ScAuCd (space group P4/mmm, No. 123); r²SCAN; compression modulus: 97 GPa
Cu2HgPbS2Te2 (space group Fmm2); PET-OMAD-S (machine-learned potential); compression modulus: 54 GPa